Computed values

hexagonal Cu2LaMg(10-10) slab [P63/mmc, hexagonal], 11.9 Å thick | r2SCAN | work function: 2.99 eV
InGa5Al2N8 [P-4m2], P substituting for N (next to 1 Al and 3 Ga), 1 in 16 | HSE06 | length of lattice vector a: 6.481 Å | c-axis lattice parameter: 4.590 Å | average bond length at the dopant site (4 nearest neighbors): 2.235 Å | atomic volume change ΔΩ/Ω_0: 4.098 %
monoclinic B4NiPd7 [Cm, monoclinic] | MACE-MPA-0 (machine-learned potential) | ΔE_f: -0.23 eV/atom
hexagonal Al3Pd2Sc3Si(10-10) slab [P-62m, hexagonal], 18.4 Å thick | WC | near-Fermi-level density of states (DOS, window half-width ≈ 0.2 eV): 0.501 states/eV per atom
monoclinic MnO4Pd [C2/m, monoclinic] | HISS (remark: not the ground state) | hole effective mass (harmonic mean over directions): 1.706 m_e | largest atomic spin magnetic moment: 2.866 Bohr magnetons
MgCd2Te3 [Cmc21], (110) surface, 13.5 Å film | GAM | calculated smallest direct gap: 1.736 eV
SiP, neutral Si vacancy in a sheet, 64-atom cell | r2SCAN+D3(BJ) | work function: 5.79 eV
K2TeBr6 [P21/c], S substituting for Br (site 2 of 3), 1 in 24 | HSE06 | length of lattice vector a: 7.608 Å | unit-cell parameter b: 8.030 Å | c-axis lattice parameter: 13.05 Å | mean dopant–nearest-neighbour distance: 2.280 Å | atomic volume change ΔΩ/Ω_0: -1.464 %
gamma-Nb4N3 [I4/mmm], Pb substituting for Nb (5-fold site), 25% Pb | rev-vdW-DF2 | near-Fermi-level density of states (DOS, window half-width ≈ 0.4 eV): 0.396 states/eV per atom
WZnAl2 [I4/mmm], Ga substituting for Al, 1 in 18 | r2SCAN | substitution energy E_sub: 0.33 eV
monoclinic Ba2In2Zn3 [C2/m, monoclinic], neutral Zn vacancy (V_{Zn}) (6-fold site), 28-atom supercell, referenced to the pure elements | SevenNet-0 (machine-learned potential) | E_f: 0.52 eV
monoclinic Al2GeMgO6(100) slab [C2/c, monoclinic], 7.9 Å thick | HISS (remark: doubtful: it includes the strain energy of another functional's geometry) | E_surf: 0.34 J/m²
rhombohedral Hf2Ir3Sc2 [R-3m, rhombohedral], substitutional Pd impurity at the Ir site (Pd_{Ir}) (11-fold site), 1 out of 21 | r2SCAN+D3(BJ)-ATM+SOC (remark: doubtful: it includes the strain energy of another functional's geometry) | substitution energy E_sub: 0.91 eV
orthorhombic Ni8SbSn2(001) slab [Immm, orthorhombic], 16.4 Å thick | PBEsol | near-Fermi-level density of states (DOS, window half-width ≈ 0.2 eV): 0.752 states/eV per atom
Y2CuGa [P4/mmm] | PBEsol | lowest zone-centre optic mode frequency (negative when imaginary): 105.1 cm⁻¹
MoNiAs [P-62m], (10-10) surface, 15.5 Å film | r2SCAN | mean nearest-neighbour distance: 2.354 Å | film thickness measured between the outermost atomic centers: 14.56 Å | minimum atomic pair distance r_min: 2.246 Å
monoclinic AgBrH3N(010) slab [P21/m, monoclinic], 14.8 Å thick | PBEsol | EA: 2.81 eV
monoclinic Sc3SiTe2(010) slab [C2/m, monoclinic], 18.0 Å thick | PBEsol | near-Fermi-level density of states (DOS, window half-width ≈ 0.2 eV): 0.446 states/eV per atom
trigonal Hf6PtTe2 [P31m, trigonal], neutral Te vacancy (V_{Te}), 27-atom supercell, referenced to the pure elements | OFR2 (remark: doubtful: it includes the strain energy of another functional's geometry) | E_f: 3.85 eV
K2FeNiCl6 [C2] | PBEsol+SOC (remark: doubtful: the cell and its end members may not have kept one structure) | alloy formation enthalpy from the C2/m parent compounds KFeCl3 and KNiCl3: -14.18 meV atom⁻¹
orthorhombic HfO8Si3 [Immm, orthorhombic] | HSE06@PBE | calculated bandgap energy: 5.71 eV
tetragonal Cr4NbTa [I-4m2, tetragonal] | BEEF-vdW | calculated bandgap energy: 0.00 eV
HCuTlSeO5 [P21/m], Sn substituting for Tl, 1 in 4 | rVV10 (remark: not the ground state) | average bond length at the dopant site (8 nearest neighbors): 2.700 Å | atomic volume change ΔΩ/Ω_0: -0.287 %
trigonal HgBr2 (mercuric bromide) [P-3m1, trigonal], neutral Cu interstitial (Cu_{i}), supercell size: 27 atoms, chemical potential limit: Br-rich | r2SCAN (remark: doubtful: it includes the strain energy of another functional's geometry) | E_f: 0.99 eV
MgNi2Cu3 [C2/m], Pt substituting for Cu, 1 in 18 | SevenNet-l3i5 (machine-learned potential) | substitution energy E_sub: -0.91 eV
Hf5S8Se2, neutral Se vacancy (V_{Se}) in a sheet, 30-atom supercell | TASK (remark: doubtful: the moment doesn't fit the electron count, so bands are partly filled on this k-mesh) | cell spin magnetic moment: 1.333 Bohr magnetons | largest atomic spin magnetic moment: 0.362 Bohr magnetons
LaAuCu4 [F-43m], neutral Cu-on-Au antisite, 24-atom cell | WC | near-Fermi-level density of states (DOS, window half-width ≈ 0.4 eV): 0.456 states/eV per atom
orthorhombic Ag11CuSbSn3 [Pmm2, orthorhombic] | LDA | near-Fermi-level density of states (DOS, window half-width ≈ 0.4 eV): 0.265 states/eV per atom
tetragonal Ta4W3 [I4/mmm, tetragonal], neutral W vacancy (V_{W}) (next to 4 Ta and 4 W), 35-atom supercell | r2SCAN+SOC | near-Fermi-level density of states (DOS, window half-width ≈ 0.4 eV): 0.892 states/eV per atom
Ag3AuSb4Te4 [Cm] | HSE06 (remark: doubtful: it relaxed to a cell whose proportions differ from the given one's by over 8%) | calculated bandgap energy: 0.00 eV
tetragonal Ca2GaInN2 [P4mm, tetragonal], neutral Ga vacancy (V_{Ga}), 24-atom supercell | LDA | near-Fermi-level density of states (DOS, window half-width ≈ 0.4 eV): 0.309 states/eV per atom
trigonal Mo3N6TiZr2 [P312, trigonal], neutral Zr vacancy (V_{Zr}) (site 1 of 2), 36-atom supercell | HSE06 | near-Fermi-level density of states (DOS, window half-width ≈ 0.4 eV): 0.282 states/eV per atom